Q: What does DFT (PBEsol) give for Si$_{4}$TaTi$_{2}$V (space group Pmm2) (on the lattice of HfTi2VSi4)?
A: The density of states within about 0.2 eV of the Fermi energy is 0.636 states/eV per atom.

Task: estimate the DFT (PBEsol) result for CaGa$_{2}$ (space group P6$_{3}$/mmc) (+2% biaxial strain in the (0001) plane).
Answer: volume per atom 21 Å³/atom